Simulation summary

1. ordered Mg0.5Zn0.5Se0.75Te0.25 [Cm]: r²SCAN density 5.009 g/cm3, mean distance to the closest neighbouring atom 2.529 Å, lattice parameter a 13.75 Å, b-axis length 3.927 Å, c lattice constant 6.886 Å, conventional unit cell angle β 104.1 degrees